Calculated properties

| Compound | Space group | System | Theory | Remark | Result |
|---|---|---|---|---|---|
| amorphous InGaZnO<sub>4</sub> | - | Ga atom (neighbours O at 1.85, 1.85 and 1.87 Å; H at 1.59 Å; nearest metal Ga at 3.03 Å; 1.59 Å from the defect) at an O vacancy holding two H (charge 0; as two H on metals; the missing O was bonded to 1 In and 2 Ga; nearest metals Ga at 2.0 Å, Ga at 2.0 Å, In at 2.4 Å, Zn at 2.9 Å and Zn at 3.0 Å) | LAK ΔSCF on r2SCAN geometries | not checked against measurements; a learned potential made the glass | Ga 2p chemical shift in binding energy, referenced to the average of all Ga sites in the defect-free film 0.16 eV |
| amorphous indium gallium zinc oxide with an atomic ratio of In:Ga:Zn = 2:1:2 | - | Ga atom (neighbours O at 1.89, 1.90, 1.93 and 1.96 Å; H at 1.74 Å; nearest metal Zn at 2.78 Å; 1.74 Å from the defect) at interstitial H (charge -1; as H on metal; nearest metals Ga at 1.7 Å, Ga at 1.8 Å, In at 2.7 Å, Zn at 3.0 Å and Ga at 3.3 Å) | r2SCAN ΔSCF | not checked against measurements; a learned potential made the glass; usually not the lowest form at this charge; without the cell's charged background, about 0.2 eV higher per unit of positive charge | Ga 2p chemical shift in binding energy, referenced to the average of all Ga sites in the defect-free film -0.08 eV |
| ZB GaAs | - | As<sub>i</sub>, charge +1, atom: Ga with 3 As at 2.30 to 2.37 Å, 2.3 Å from the defect | HSE06 ΔSCF on r2SCAN geometries | such values missed their lab check, which had only other elements; one k-point can split like atoms by about 0.3 eV | binding-energy shift of the Ga 2p photoemission peak from its position in the defect-free material 0.51 eV |
| β-Ga<sub>2</sub>O<sub>3</sub> | - | C<sub>O</sub>, charge -2, on the O site with 4 Ga at 1.87 to 2.07 Å, atom: Ga with 1 C at 1.92 Å and 5 O at 1.97 to 2.32 Å, 1.9 Å from the defect | PBEsol ΔSCF on r2SCAN geometries | such values missed their lab check, which had only other elements | Ga 2p core-level shift relative to the same site in the perfect crystal -1.48 eV; ΔE<sub>B</sub>(Ga 2p) relative to the perfect-crystal Ga site average -1.54 eV |
| wurtzite GaN | P6<sub>3</sub>mc | (O<sub>N</sub>–V<sub>N</sub>) defect complex, charge 0, atom: Ga with 2 N at 2.00 Å, 1 O at 2.20 Å and 1 Ga at 2.65 Å, 1.7 Å from the defect | PBEsol ΔSCF on r2SCAN geometries | such values missed their lab check, which had only other elements | binding-energy shift of the Ga 2p photoemission peak from its position in the defect-free material -0.14 eV |
| indium gallium oxide (amorphous, 1 In per 1 Ga) | - | Ga atom (neighbours O at 1.84, 1.88, 1.91 and 1.93 Å; nearest metal Ga at 2.95 Å; 2.35 Å from the defect) at an O vacancy (charge +2; the missing O was bonded to 1 In and 2 Ga; nearest metals Ga at 2.3 Å, Ga at 2.3 Å, Ga at 2.6 Å, Ga at 2.8 Å and In at 3.1 Å) | HSE06 ΔSCF on r2SCAN geometries | not checked against measurements; a learned potential made the glass; without the cell's charged background, about 0.2 eV higher per unit of positive charge | Ga 2p chemical shift in binding energy, referenced to the average of all Ga sites in the defect-free film 0.61 eV |
| indium gallium oxide (amorphous, 1 In per 5 Ga) | - | Ga atom (neighbours O at 1.88, 1.93, 2.00 and 2.16 Å; H at 1.55 Å; nearest metal Ga at 2.83 Å; 1.55 Å from the defect) at an O vacancy holding two H (charge +2; as one H on metal and a hydroxyl; the missing O was bonded to 3 Ga; nearest metals Ga at 2.0 Å, Ga at 2.2 Å, Ga at 2.6 Å, Ga at 3.2 Å and Ga at 3.4 Å) | HSE06 ΔSCF on r2SCAN geometries | not checked against measurements; a learned potential made the glass; without the cell's charged background, about 0.2 eV higher per unit of positive charge | Ga 2p chemical shift in binding energy, referenced to the average of all Ga sites in the defect-free film -0.12 eV |
| bixbyite In<sub>2</sub>O<sub>3</sub> | Ia-3 | (Ga<sub>In</sub>–O<sub>i</sub>) defect complex, charge 0, on the In site with 6 O at 2.13 to 2.23 Å, atom: Ga with 6 O at 1.91 to 2.24 Å, part of the defect | PBEsol ΔSCF on r2SCAN geometries | such values missed their lab check, which had only other elements | ΔE<sub>B</sub>(Ga 2p) relative to Ga_In (q = 0) -0.09 eV |
| amorphous In-Ga-Zn oxide (In:Ga:Zn = 1:3:2) | - | metal with a share of the trapped electrons at interstitial H (charge -1; with two electrons trapped on metals) | r2SCAN ΔSCF | not checked against measurements; a learned potential made the glass; without the cell's charged background, about 0.2 eV higher per unit of positive charge; some sites include a lasting rearrangement of the glass; most sites are probably less stable than at charge +1 | Ga 2p ⟨ΔE<sub>b</sub>⟩ over 15 Ga sites (zero at the mean Ga binding energy of the film without defects) -0.47 eV; Ga 2p BE shift vs. the defect-free film's Ga mean (lowest of 15 Ga sites) -0.96 eV; highest Ga 2p core-level shift among 15 Ga sites, relative to the mean Ga 2p binding energy of the defect-free film 0.05 eV; Zn 2p ⟨ΔE<sub>b</sub>⟩ over 4 Zn sites (zero at the mean Zn binding energy of the film without defects) 0.00 eV; Zn 2p BE shift vs. the defect-free film's Zn mean (lowest of 4 Zn sites) -0.39 eV; highest Zn 2p core-level shift among 4 Zn sites, relative to the mean Zn 2p binding energy of the defect-free film 0.17 eV |
| amorphous indium gallium zinc oxide with an atomic ratio of In:Ga:Zn = 2:3:1 | - | Ga atom (neighbours O at 1.79, 1.87 and 1.87 Å; H at 1.60 Å; nearest metal In at 3.04 Å; 1.6 Å from the defect) at an O vacancy holding one H (charge +1; as H on metal; the missing O was bonded to 2 In and 1 Ga; nearest metals Ga at 1.7 Å, In at 2.1 Å, In at 3.3 Å, In at 3.5 Å and Ga at 3.6 Å) | LAK ΔSCF on r2SCAN geometries | not checked against measurements; a learned potential made the glass; without the cell's charged background, about 0.2 eV higher per unit of positive charge | Ga 2p chemical shift in binding energy, referenced to the average of all Ga sites in the defect-free film 0.16 eV |
| amorphous indium gallium zinc oxide with an atomic ratio of In:Ga:Zn = 5:1:3 | - | Ga atom (neighbours O at 1.94, 1.97, 2.00, 2.02, 2.06 and 2.20 Å; nearest metal Zn at 2.87 Å), defect-free, quenched sample 4 | HSE06 ΔSCF on r2SCAN geometries | not checked against measurements; a learned potential made the glass | Ga 2p chemical shift in binding energy, referenced to the average of all Ga sites in the defect-free film -0.20 eV |
| amorphous indium gallium zinc oxide with an atomic ratio of In:Ga:Zn = 2:1:1 | - | Ga atom (with a share of the trapped electrons; neighbours O at 1.86, 1.91 and 1.97 Å; nearest metal Ga at 2.63 Å; 1.52 Å from the defect) at an O vacancy (charge 0; the missing O was bonded to 2 Ga and 1 Zn; nearest metals Ga at 1.4 Å, Ga at 1.5 Å, Zn at 2.1 Å, Ga at 2.8 Å and Ga at 3.7 Å) | LAK ΔSCF on r2SCAN geometries | not checked against measurements; a learned potential made the glass | Ga 2p chemical shift in binding energy, referenced to the average of all Ga sites in the defect-free film -0.34 eV |
| amorphous Ga-Zn oxide (Ga:Zn = 2:1) | - | Ga atom (neighbours O at 1.86, 1.88, 1.95 and 2.02 Å; H at 1.74 Å; nearest metal Ga at 2.86 Å; 1.63 Å from the defect) at an O vacancy holding two H (charge +2; as one H on metal and a hydroxyl; the missing O was bonded to 3 Ga; nearest metals Ga at 1.6 Å, Ga at 2.0 Å, Ga at 2.7 Å, Ga at 3.4 Å and Ga at 3.4 Å) | r2SCAN ΔSCF | not checked against measurements; a learned potential made the glass; includes a lasting rearrangement of the glass; without the cell's charged background, about 0.2 eV higher per unit of positive charge | Ga 2p chemical shift in binding energy, referenced to the average of all Ga sites in the defect-free film 0.45 eV |
| amorphous indium gallium zinc oxide with an atomic ratio of In:Ga:Zn = 1:3:6 | - | Ga atom (neighbours O at 1.80, 1.83 and 1.85 Å; H at 1.66 Å; nearest metal Zn at 3.09 Å; 1.66 Å from the defect) at an O vacancy holding two H (charge 0; as two H on metals; the missing O was bonded to 1 In, 1 Ga and 2 Zn; nearest metals Ga at 1.8 Å, Zn at 1.8 Å, Zn at 2.5 Å, In at 2.9 Å and Zn at 3.5 Å) | LAK ΔSCF on r2SCAN geometries | not checked against measurements; a learned potential made the glass; includes a lasting rearrangement of the glass | Ga 2p chemical shift in binding energy, referenced to the average of all Ga sites in the defect-free film 0.01 eV |